Simulation summary

DFT (PBEsol) predicts that a (0 1 0)-oriented VMnAlB2 surface (Amm2) (5.8 Å thick) (remark: doubtful) has a work function of 4.48 eV.
PBE+D3(BJ) gives Sn2S3Te (P3m1) a lattice constant a of 3.749 Å and a lattice constant c of 11.95 Å.
DFT (PBE) predicts that Ni4Mn3Al (Im-3m) (remark: doubtful: it includes the strain energy of another functional's geometry) has an energy of mixing from NiAl and NiMn in the Pm-3m structure of -0.183 meV/atom.
DFT (PBEsol) predicts that Y substituting for La in Mg2LaTaO6 (R-3) (1 out of 4) has a lattice constant a of 5.532 Å, a lattice constant c of 14.24 Å, a mean distance from the doped site to its 6 nearest neighbours of 2.288 Å and a change in volume per atom of -1.441 %.